Computed values

B2NP (P3m1), at 3 GPa by GFN1-xTB (tight binding) → calculated band-gap energy 0.0 eV
tetragonal SiGe2C (P-4m2) by GFN1-xTB (tight binding) → calculated band-gap energy 0.0 eV